Simulation summary

Formula, Symmetry, System, Method, Remark, Result
low quartz (SiO2), -, "(C_Si–Li_i) defect complex, most stable geometry for each charge state", DD-r2SCAN, not checked against measurements, "lowest eigenvalue of the elastic dipole tensor in charge state -1, with the Fermi level at the VBM (positive for lattice expansion) -5.6 eV; intermediate principal value of the force dipole tensor (elastic dipole, positive for dilation of the crystal) in the -1 charge state, E_F at the valence band top 7.5 eV; P_max(q = -1, E_F = E_VBM), largest eigenvalue of the elastic dipole tensor (positive = expansion) 12.2 eV"
hydroxylated monoclinic HfO2(001) surface (7.6 bridging OH/nm²), -, "N atom (in C8H24N4Ta; bonded to 2 C and Ta; one of 2 alike) of the adsorbed product of the step O-H* + Ta(NMe2)5 → O-Ta(NMe2)4* + HNMe2, at a coverage of 0.95/nm²", HSE06 ΔSCF on r2SCAN+rVV10 geometries, not checked against measurements; the product may have lower forms, "ΔBE(N 1s) referenced to N with 2 C neighbors and one Ta neighbor in gaseous Ta(NMe2)5, 5-atom average -0.08 eV"
decomposition of surface-bound N2H4 to surface-bound NH2NH and H on Rh(111) with 9.9 coadsorbed CO per nm², -, surface cell area 1.01 nm², rev-vdW-DF2, this method missed its lab check on clean surfaces' barriers, "forward activation barrier from the adsorbed reactant 1.43 eV; activation barrier for the back reaction starting from separately adsorbed products 1.01 eV; change in apparent activation energy relative to the clean surface, both measured from the gas phase 0.08 eV"
amorphous 5:1:6 indium-gallium-zinc oxide, -, "O atom (of a hydroxyl; neighbours In at 2.06 Å (which has 6 O), In at 2.42 Å (5 O); H at 0.983 Å; 0.98 Å from the defect) at interstitial H (charge +1; as a hydroxyl; nearest metals Ga at 2.4 Å, In at 2.6 Å, Zn at 2.9 Å, In at 3.1 Å and In at 3.2 Å)", LAK with a full core hole on r2SCAN geometries, such values missed their lab check; a learned potential made the glass, O K-edge XAS onset shift vs. the same atom in the defect-free structure 1.01 eV; O K-edge XAS centroid shift vs. the same atom in the defect-free structure 0.75 eV
Pd2Si, P-62m, "Hf migration by the vacancy mechanism, on Pd's site, paired with a vacancy of Pd", optB86b-vdW on r2SCAN geometries, "the same calculation in r2SCAN missed its lab check; the whole cell distorts, so it may depend on the cell's size", E_a for diffusion at constant c_v 1.30 eV
antipolar orthorhombic (Pbca) ZrO2 with La on 6.25% of the cation sites and compensating vacancies on 1.56% of the O sites, -, "clamped to the polar phase's (001) plane at 0% biaxial strain, in its own lowest orientation, one quasi-random Zr30La2O63 cell", HSE06 on r2SCAN+rVV10 geometries, not checked against measurements, calculated bandgap (counting any defect levels) 5.01 eV
the reaction Al(CH3CH(CH2)CH3)3* + RuF5* → Al(CH3CH(CH2)CH3)3F* + RuF4* on Al/Ru-terminated RuAl(110), -, -, optB88-vdW//rev-vdW-DF2, this method puts whole depositions too far uphill, reaction energy with each species adsorbed separately -1.03 eV
"(100) surface of silicon, initially bare with p(2×2) buckled dimers, after addition of 13.5 fluorine atoms per square nanometer", -, "one impact of a neutral 25 eV Kr atom, normal incidence, impact parameter 0.72 Å to F (1.0 Å above the top) and 1.81 Å to Si (0.2 Å below the top), slab at 0 K", RPBE on r2SCAN geometries, "not checked against measurements; a longer run might end differently; one trajectory, not a mean", "net energy change of the relaxed slab plus any departed species at rest, relative to the pristine slab and the free projectile 1.58 eV"
substitutional N on an O site with added H near the amorphous SiO2/amorphous InGaZnO4 interface, -, at a depth of 1.3 Å in amorphous InGaZnO4 from interface 1, r2SCAN, one site in one model; includes a wider rearrangement of the stack; an unsure charge correction; the passivant doesn't stay bonded at the defect; not checked against measurements, "binding energy (positive if bound) relative to interstitial H 6.0 Å into the amorphous InGaZnO4, Fermi level at the VBM of amorphous InGaZnO4 0.23 eV; binding energy of H relative to interstitial H at 6.0 Å into the amorphous InGaZnO4, positive for bound, E_F at the a-InGaZnO4 midgap 0.23 eV"
TaC, "Fm-3m, cubic", "freestanding 0.63 nm (110) film, 4-layer slab at 300 K, current in the [1-10] direction", PBEsol on rescaled r2SCAN geometries, not checked against measurements, conductance per unit width in the ballistic limit (Fermi energy shifted by -0.2 eV) 6.27 G₀/nm; conductance per unit width in the ballistic limit (Fermi energy shifted by -0.1 eV) 6.30 G₀/nm; conductance per unit width in the ballistic limit (Fermi energy shifted by +0.1 eV) 5.99 G₀/nm; conductance per unit width in the ballistic limit (Fermi energy shifted by +0.2 eV) 5.70 G₀/nm
scission of the Si-N bond of Si(NHSiH3)F2-NHSiH3 (a Si3N4 model cluster) by H2PO4⁻ in aqueous solution, -, "3 added explicit waters, c(etchant) = 1 mol/L, along the associative path", ωB97M-V/SMD//B3LYP-D4, this method missed its lab check; the change with temperature is unreliable; ωB97M-V's Si-N barriers are far below those from measured etch rates, "effective activation Gibbs energy at 80 °C (maximum rise above the lowest preceding minimum, reactants included) 49.1 kJ/mol; decadic logarithm of the Eyring–Polanyi rate per bond in s⁻¹ at 80 °C with etchant at 1 mol dm⁻³ 5.6; effective activation Gibbs energy at 160 °C (maximum rise above the lowest preceding minimum, reactants included) 65.0 kJ/mol; decadic logarithm of the Eyring–Polanyi rate per bond in s⁻¹ at 160 °C with etchant at 1 mol dm⁻³ 5.1"
bare wurtzite ZnO(10-10), -, "band of the Zn-O stretch of O bonded to Hf and three Zn (mixed with the motion of the slab's own bonds; one mode per cell) at the reacting site after the step HfCl4 → HfCl3* + Cl*, 1.3 nm² cell", r2SCAN+rVV10, "not checked against measurements; the product may have lower forms; less sure, as it couples to atoms that were held", per-cell infrared absorption intensity for light polarized normal to the surface 0.2 km/mol